According to ωB97M-V/SMD//B3LYP-D4 with no outer waters, the aqueous [Ag(CN)3]²⁻ ion (trigonal planar, singlet, ligand bound by 3 C; ligand, in any protonation state: cyanide) has an intrinsic atomic orbital charge on Ag of 0.62 e and a mean intrinsic atomic orbital charge per CN ligand of -0.87 e. According to ωB97M-V/SMD//B3LYP-D4 with no outer waters, aqueous [Ag(OH)(H2O)] (linear, singlet) has an intrinsic atomic orbital charge on Ag of 0.70 e, an intrinsic atomic orbital charge on the hydroxide ligand of -0.80 e, an intrinsic atomic orbital charge on the water ligand of 0.10 e and an intrinsic atomic orbital charge on the most positive H of 0.439 e. At the ωB97M-V/SMD//B3LYP-D4 with no outer waters level, [Ag(NH2OH)(H2O)3]⁺(aq) (roughly seesaw, singlet, ligand bound by 1 amine N, protonated at O on N; ligand, in any protonation state: hydroxylamine) shows an intrinsic atomic orbital charge on Ag of 0.73 e, an intrinsic atomic orbital charge on the NH2OH ligand of 0.06 e, a mean intrinsic atomic orbital charge per water ligand of 0.07 e and an intrinsic atomic orbital charge on the most positive H of 0.430 e. According to ωB97M-V/SMD//B3LYP-D4 with no outer waters, the [Ag(C3H4N2)(OH)] species in an aqueous medium (linear, singlet, ligand bound by 1 ring N, protonated at ring N; ligand, in any protonation state: imidazole) has an intrinsic atomic orbital charge on Ag of 0.64 e, an intrinsic atomic orbital charge on the imidazole ligand of 0.17 e, an intrinsic atomic orbital charge on the hydroxide ligand of -0.81 e and an intrinsic atomic orbital charge on the most positive H of 0.375 e. According to ωB97M-V/SMD//B3LYP-D4 with no outer waters, [Ag(C2O4)(H2O)2]⁻ dissolved in water (roughly tetrahedral, singlet, ligand bound by 2 carboxyl O; ligand, in any protonation state: oxalate) has an intrinsic atomic orbital charge on Ag of 0.75 e, an intrinsic atomic orbital charge on the oxalate ligand of -1.86 e, a mean intrinsic atomic orbital charge per water ligand of 0.05 e and an intrinsic atomic orbital charge on the most positive H of 0.429 e.